Calculated properties

a free-standing (101) film of 6 cation layers cut from tetragonal (P42/nmc) HfO2 (indexed on a 3.6 × 3.6 × 5.2 Å cell, bare, doped with 1 Nb for Hf and 1 N for O per 45 Å² cell, dopants in the outermost cation layer) was studied in one-shot HSE06 on r2SCAN+rVV10 orbitals and geometries (remark: the same calculation in r2SCAN+rVV10 missed its lab check; the doped film is only metastable; the doped film is only metastable with the dopants in the middle), where its segregation energy from the film's middle (negative if favorable) equals -0.342 eV per Nb.